Calculated properties

* MnAl3 in I4/mmm: PBEsol+DMFT highest long-lived on-site d-electron moment in the paramagnetic (PM) phase 1.685 μ_B, instantaneous d-shell moment (maximum over sites) 2.390 μ_B
* (11-20)-oriented CrInO2 surface in No. 166, 7.5 Å film: PBEsol+DMFT highest long-lived on-site d-electron moment in the paramagnetic (PM) phase 2.925 μ_B, instantaneous d-shell moment (maximum over sites) 3.074 μ_B
* PdCuBr6 in C2/m, sheet, 1 layer: PBEsol+DMFT highest long-lived on-site d-electron moment in the paramagnetic (PM) phase 0.034 μ_B, instantaneous d-shell moment (maximum over sites) 1.000 μ_B, m*/m_band 1.004
* O8Ti3V in No. 71: PBEsol+DMFT highest long-lived on-site d-electron moment in the paramagnetic (PM) phase 0.938 μ_B, instantaneous d-shell moment (maximum over sites) 1.534 μ_B
* (11-20)-oriented CuF6LiNa surface in No. 149, 5.0 Å film: PBEsol+DMFT highest long-lived on-site d-electron moment in the paramagnetic (PM) phase 1.786 μ_B, instantaneous d-shell moment (maximum over sites) 1.835 μ_B
* Co4MnTi in No. 216, neutral Ti monovacancy, 24-atom cell: PBEsol+DMFT highest long-lived on-site d-electron moment in the paramagnetic (PM) phase 3.647 μ_B, instantaneous d-shell moment (maximum over sites) 3.786 μ_B
* ScCrS3 in R-3, neutral Sc vacancy, 30-atom cell: PBEsol+DMFT highest long-lived on-site d-electron moment in the paramagnetic (PM) phase 3.095 μ_B, instantaneous d-shell moment (maximum over sites) 3.312 μ_B
* FeO6Sr2Ta in No. 14: PBEsol+DMFT (remark: not the ground state) highest long-lived on-site d-electron moment in the paramagnetic (PM) phase 4.691 μ_B, instantaneous d-shell moment (maximum over sites) 4.720 μ_B
* c-BN, Pd on the B site, 1 in 27: PBEsol+DMFT highest long-lived on-site d-electron moment in the paramagnetic (PM) phase 0.394 μ_B, instantaneous d-shell moment (maximum over sites) 1.103 μ_B
* Ag2S6SeV3 in No. 157: PBEsol+DMFT highest long-lived on-site d-electron moment in the paramagnetic (PM) phase 0.355 μ_B, instantaneous d-shell moment (maximum over sites) 1.832 μ_B
* CsSSe2V in No. 2: PBEsol+DMFT highest long-lived on-site d-electron moment in the paramagnetic (PM) phase 0.737 μ_B, instantaneous d-shell moment (maximum over sites) 1.881 μ_B, m*/m_band 2.023
* HfS6VZr, Ta on the vanadium site in a sheet, 1 in 4: PBEsol+DMFT highest long-lived on-site d-electron moment in the paramagnetic (PM) phase 1.357 μ_B, instantaneous d-shell moment (maximum over sites) 2.010 μ_B
* VSnS2Se2 in P2/m, sheet, 2 layers: PBEsol+DMFT highest long-lived on-site d-electron moment in the paramagnetic (PM) phase 0.783 μ_B, instantaneous d-shell moment (maximum over sites) 1.915 μ_B
* AsMnPdPt4 in No. 123, Cr on the Mn site, 1 in 4: PBEsol+DMFT highest long-lived on-site d-electron moment in the paramagnetic (PM) phase 4.113 μ_B, instantaneous d-shell moment (maximum over sites) 4.196 μ_B
* (100)-oriented FePdRh surface in No. 129, 4.0 Å film: PBEsol+DMFT highest long-lived on-site d-electron moment in the paramagnetic (PM) phase 2.890 μ_B, instantaneous d-shell moment (maximum over sites) 3.046 μ_B
* FeO6Pb2Ta in No. 87: PBEsol+DMFT (remark: not the ground state) highest long-lived on-site d-electron moment in the paramagnetic (PM) phase 4.699 μ_B, instantaneous d-shell moment (maximum over sites) 4.727 μ_B